Simulation summary

We ran r2SCAN on Zn3Ru on amorphous ZrO2 (remark: a learned potential made the glass) and found that its work function of the parted electrode is 3.951 eV and its unrelaxed work of separation is 0.990 J/m². When the Mg (10-10)/GdVO4 (110) interface is calculated with r2SCAN+rVV10 (remark: this method failed a lab check: work of separation), the work of separation is 0.99 J/m². When GaN covered by a-Ba0.6Ca0.4O is calculated with dielectric-dependent PBE0 (remark: a learned potential made the glass), the calculated insulator gap is 4.222 eV. When an In0.75Ga0.25As0.5Sb0.5/In0.6875Ga0.3125As0.125Sb0.875 heterostructure, coherently strained to (001)-oriented InAs0.625Sb0.375 is calculated with HSE06 + SOC, the electron barrier from the first layer into the second is 0.276 eV, the hole barrier from the first layer into the second is -0.226 eV, the calculated first layer's gap is 0.066 eV and the calculated second layer's gap is 0.116 eV. When 4H-SiC covered by a-P0.8Ta0.2O2.5 is calculated with r2SCAN with hybrid band edges (remark: a learned potential made the glass; this method failed a lab check: barrier for electrons), the electron barrier is 3.028 eV. We ran HSE06 on P replacing Si at the interface between C49-TiSi2(021) and Si(110) (sheet concentration of 1.19×10¹⁴ atoms/cm²) (remark: an idealized interface; the same calculation in r2SCAN failed its lab check) and found that its shift of the electron barrier (doped less clean) is 0.02 eV. We ran r2SCAN+rVV10 on a bilayer with PtTeSe on top of WSSe and found that its binding energy is 16.26 meV/Å², its spacing is 3.473 Å and its interface dipole is 0.15 eV. When a film of largely disordered HfNi on a-HfO2, with 4.5 O/nm² at the interface is calculated with r2SCAN (remark: a learned potential made the glass; this method failed its lab check), the effective work function is 3.600 eV. We ran r2SCAN on crystalline Zr3WN4 on amorphous HfO2 with 2 O/nm² between them (remark: a learned potential made the glass) and found that its work function of the parted electrode is 4.557 eV and its unrelaxed work of separation is 4.101 J/m². When ScAlN2 (100) [wurtzite (11-20)] on Sr3As4 (010) is calculated with r2SCAN+rVV10 with HSE06 band edges, the valence offset (film less substrate) is -2.24 eV and the conduction offset (film less substrate) is 0.84 eV. We ran r2SCAN on a film of crystalline ZrN on a-HfSiO4, with 4.5 O/nm² at the interface (remark: a learned potential made the glass; this method failed its lab check) and found that its effective work function is 4.373 eV. We ran r2SCAN with HSE06 band edges on the NiGa/SiGe (110) contact (remark: this method failed its lab check) and found that its electron barrier is 0.66 eV and its hole barrier is 0.37 eV. We ran r2SCAN on PtGe on AlN(000-1) and found that its interface energy is 1.83 J/m². We ran r2SCAN+rVV10 on the ZrSiSe (001)/PdCoO2 (01-15) interface and found that its work of separation is 1.48 J/m², its shortest distance across is 2.34 Å and its contact potential is 0.64 eV. We ran r2SCAN on a film of largely disordered Lu3W on a-ZrO2 (remark: a learned potential made the glass) and found that its work function of the parted electrode is 3.139 eV and its unrelaxed work of separation is 5.623 J/m². We ran r2SCAN+rVV10 on the NbB2 (10-11)/AgGaTe2 (110) interface and found that its shortest distance across is 2.10 Å and its interface dipole is 0.09 eV. When BaI2 (101) on Ge4As2Te7 (0001) is calculated with r2SCAN+rVV10 with HSE06 band edges, the valence offset (film less substrate) is -1.45 eV and the conduction offset (film less substrate) is 2.29 eV. When a film of Co3Ga on a-HfSiO4 is calculated with r2SCAN (remark: a learned potential made the glass), the work function of the parted electrode is 4.414 eV and the unrelaxed work of separation is 0.570 J/m². When an Al (100) contact to 1L PdSe2 is calculated with r2SCAN+rVV10 with HSE06 band edges (remark: the sheet didn't stay whole; this method failed a lab check: a barrier's change between two contacts, against spectra), the electron barrier is 1.175 eV and the hole barrier is 1.07 eV. We ran r2SCAN with HSE06 band edges on the PtBi/GaN (000-1) contact (remark: this method failed its lab check) and found that its electron barrier is 2.09 eV and its hole barrier is 1.07 eV. We ran r2SCAN+rVV10 with HSE06 band edges on ε-GaSe (0001) on SrTiO3 (100) and found that its valence offset (film less substrate) is 1.55 eV and its conduction offset (film less substrate) is 0.00 eV. We ran r2SCAN on crystalline Hf3NbN4 on amorphous ZrO2 with 2 O/nm² between them (remark: a learned potential made the glass; this method failed its lab check) and found that its effective work function is 3.653 eV. We ran r2SCAN+rVV10 on the YScO3 (110)/La2Pd2O5 (110) interface and found that its work of separation is 1.95 J/m², its shortest distance across is 2.21 Å and its interface dipole is 0.46 eV. We ran r2SCAN+rVV10 on a Cu (001) coating on SiC (10−10) (4H structure) and found that its spacing is 1.55 Å.